Crystal & Space group & System & Functional & Lowest optical phonon at the zone centre (negative if imaginary) [cm⁻¹] \\
\hline
Ti3Pt & #223 & +2% biaxial strain in (111), no Poisson relaxation & GGA-PBEsol & 109.6 \\
ScHf2Ir3 & #123 & - & GGA-PBEsol & 60.93 \\
HfScAu8Zn2 & P-1 & at 3 GPa & r2SCAN meta-GGA & 42.02 \\
Ta2Ru3IrAl2 & #99 & - & MACE-MPA-0 (machine-learned potential) & 67.77 \\
InSbS2 & P4/mmm & - & GGA-PBEsol & 54.23 \\
TiAu3 & Pm-3m & - & r2SCAN meta-GGA & 66.07 \\
LaEr2Al & P4/mmm & - & MACE-MPA-0 (machine-learned potential) & 60.23 \\
Al5PBi2Sb2 & #160 & +1.6% biaxial strain in (0001), no Poisson relaxation & GGA-PBEsol & 28.47 \\